We ran binary-encounter-Bethe (BEB) theory on G0W0 levels//ωB97X-D3(BJ) on gaseous BrO2 (name: bromine dioxide) (remark: not checked against measurements) and found that its total electron impact ionisation cross-section at 100 eV is 6.67 Å², its total electron impact ionisation cross-section at 200 eV is 5.60 Å², its total electron impact ionisation cross-section at 500 eV is 3.43 Å² and its total electron impact ionisation cross-section at 1000 eV is 2.11 Å². When gaseous SiOBr (name: bromooxosilicon) is calculated with binary-encounter-Bethe (BEB) theory on G0W0 levels//ωB97X-D3(BJ) (remark: not checked against measurements), the total electron impact ionisation cross-section at 100 eV is 8.25 Å², the total electron impact ionisation cross-section at 200 eV is 6.44 Å², the total electron impact ionisation cross-section at 500 eV is 3.73 Å² and the total electron impact ionisation cross-section at 1000 eV is 2.24 Å². We ran binary-encounter-Bethe (BEB) theory on G0W0 levels//ωB97X-D3(BJ) on gaseous NbF4(NHMe) (name: tetrafluoro(methylamido)niobium) (remark: not checked against measurements) and found that its total electron impact ionisation cross-section at 100 eV is 13.8 Å², its total electron impact ionisation cross-section at 200 eV is 12.2 Å², its total electron impact ionisation cross-section at 500 eV is 7.78 Å² and its total electron impact ionisation cross-section at 1000 eV is 4.89 Å². We ran binary-encounter-Bethe (BEB) theory on G0W0 levels//ωB97X-D3(BJ) on gaseous SiH3(CH2tBu) (name: (neopentyl)silane) (remark: not checked against measurements) and found that its total electron impact ionisation cross-section at 100 eV is 18.3 Å², its total electron impact ionisation cross-section at 200 eV is 14.2 Å², its total electron impact ionisation cross-section at 500 eV is 8.14 Å² and its total electron impact ionisation cross-section at 1000 eV is 4.89 Å². We ran binary-encounter-Bethe (BEB) theory on G0W0 levels//ωB97X-D3(BJ) on gaseous B(OiPr)3 (name: triisopropoxyborane) (remark: not checked against measurements) and found that its total electron impact ionisation cross-section at 100 eV is 32.3 Å², its total electron impact ionisation cross-section at 200 eV is 26.0 Å², its total electron impact ionisation cross-section at 500 eV is 15.4 Å² and its total electron impact ionisation cross-section at 1000 eV is 9.39 Å². When gaseous CClBr3 (name: tribromochloromethane) is calculated with binary-encounter-Bethe (BEB) theory on G0W0 levels//ωB97X-D3(BJ) (remark: not checked against measurements), the total electron impact ionisation cross-section at 100 eV is 16.7 Å², the total electron impact ionisation cross-section at 200 eV is 12.6 Å², the total electron impact ionisation cross-section at 500 eV is 7.08 Å² and the total electron impact ionisation cross-section at 1000 eV is 4.22 Å². When gaseous NiHF (name: fluorohydridonickel) is calculated with binary-encounter-Bethe (BEB) theory on G0W0 levels//ωB97X-D3(BJ) (remark: not checked against measurements), the total electron impact ionisation cross-section at 100 eV is 5.04 Å², the total electron impact ionisation cross-section at 200 eV is 4.74 Å², the total electron impact ionisation cross-section at 500 eV is 3.31 Å² and the total electron impact ionisation cross-section at 1000 eV is 2.18 Å². We ran binary-encounter-Bethe (BEB) theory on G0W0 levels//ωB97X-D3(BJ) on gaseous AlH3(NHMe2) (name: (dimethylamine)trihydridoaluminium) (remark: not checked against measurements) and found that its total electron impact ionisation cross-section at 100 eV is 12.3 Å², its total electron impact ionisation cross-section at 200 eV is 9.44 Å², its total electron impact ionisation cross-section at 500 eV is 5.40 Å² and its total electron impact ionisation cross-section at 1000 eV is 3.24 Å². We ran binary-encounter-Bethe (BEB) theory on Hartree-Fock orbitals with an ωB97M-V threshold on gaseous V(NtBu)Cl3 (name: (tert-butylimido)trichlorovanadium) (remark: not checked against measurements; its ionization threshold is unsure) and found that its total electron impact ionisation cross-section at 100 eV is 22.9 Å², its total electron impact ionisation cross-section at 200 eV is 18.4 Å², its total electron impact ionisation cross-section at 500 eV is 10.8 Å² and its total electron impact ionisation cross-section at 1000 eV is 6.58 Å². We ran binary-encounter-Bethe (BEB) theory on G0W0 levels//ωB97X-D3(BJ) on gaseous Si(O)MeF (name: fluoro(methyl)oxosilicon) (remark: not checked against measurements) and found that its total electron impact ionisation cross-section at 100 eV is 8.28 Å², its total electron impact ionisation cross-section at 200 eV is 6.94 Å², its total electron impact ionisation cross-section at 500 eV is 4.26 Å² and its total electron impact ionisation cross-section at 1000 eV is 2.63 Å². When gaseous ScCl3(OH2) (name: aquatrichloroscandium) is calculated with binary-encounter-Bethe (BEB) theory on G0W0 levels//ωB97X-D3(BJ) (remark: not checked against measurements), the total electron impact ionisation cross-section at 100 eV is 15.8 Å², the total electron impact ionisation cross-section at 200 eV is 12.3 Å², the total electron impact ionisation cross-section at 500 eV is 7.17 Å² and the total electron impact ionisation cross-section at 1000 eV is 4.33 Å².